Calculated properties

1. glassy Ga$_2$O$_3$, O atom (bonded to 3 Ga; 3.72 Å from the defect) at an O vacancy holding one H (charge -1; as H on metal; the missing O was bonded to 3 Ga; nearest metals Ga at 1.6 Å, Ga at 1.9 Å, Ga at 2.1 Å, Ga at 3.2 Å and Ga at 3.4 Å): r2SCAN (remark: such values missed their lab check; a learned potential made the glass; metals trap two of the electrons) ¹⁷O C_Q 5.66 MHz, electric field gradient asymmetry parameter 0.14
2. Co grown on Co(0001) by thermal ALD from CoCp(CO)2 followed by O$_2$ and then CH$_3$OH, doses: 10 Pa for 2 s then 100 Pa for 10 s then 100 Pa for 10 s, with 5 s purges: a mean-field microkinetic model on rev-vdW-DF2 (worse than guessing on published processes) (remark: this model missed its lab check; may miss an oxide, with no Hubbard U; the model has no sink for the precursor's carbon, so any that stays limits growth; no sign that the precursor is stable; saturation is unsure, as dense layers rebuild the surface; rests on which adsorbates are assumed to crowd each other; the precursor may go on decomposing, so the real window may end far lower; the film may be impure) upper temperature limit of the ALD window (scanned from 50 to 400 °C) 400 °C